Compound, Symmetry, Case, Method, Result
PtPd₄Cu₃, #47, lattice parameters set to PtAu₄Cu₃ values, DFT (PBEsol), N(E) within ~0.2 eV of EF 0.977 states/eV per atom
L12 TaCo₃, #221, strained +2.25% in shear between [001] and [110], MS0, N(E) within ~0.2 eV of EF 0.536 states/eV per atom; average Fermi velocity 3.229 10⁵ m/s; energy relative to the unstrained structure 3.667 meV/atom; shear component of the stress tensor 4.508 GPa